Calculations on gaseous CoCp(vtms)⁻ (doublet, anion of: (cyclopentadienyl)(vinyltrimethylsilane)cobalt) with ωB97X-D3(BJ) yield a Hirshfeld charge on the Co atom of 0.02 e, a Hirshfeld charge on the cyclopentadienyl ligand of -0.47 e, a Hirshfeld charge on the vinyltrimethylsilane ligand of -0.56 e, a Hirshfeld spin population on the Co atom of 1.12, a Hirshfeld spin population on the cyclopentadienyl ligand of 0.04 and a Hirshfeld spin population on the vinyltrimethylsilane ligand of -0.16.
Calculations on gaseous Co(vtms)(CO)(NO)⁺ (doublet, rearranged, cation of: carbonyl(nitrosyl)(vinyltrimethylsilane)cobalt) with ωB97X-D3(BJ) yield a Hirshfeld charge on the Co atom of 0.23 e and a Hirshfeld spin population on the Co atom of 1.78.
With ωB97X-D3(BJ), we obtain for gaseous CoH(iPr-amd) (name: (N,N'-diisopropylacetamidinato)hydridocobalt) a Hirshfeld charge on the Co atom of 0.33 e, a Hirshfeld charge on the lone H on the central Co of -0.20 e, a Hirshfeld charge on the N,N'-diisopropylacetamidinato ligand of -0.12 e, a Hirshfeld spin population on the Co atom of 2.79, a Hirshfeld spin population on the lone H on the central Co of 0.02 and a Hirshfeld spin population on the N,N'-diisopropylacetamidinato ligand of 0.18.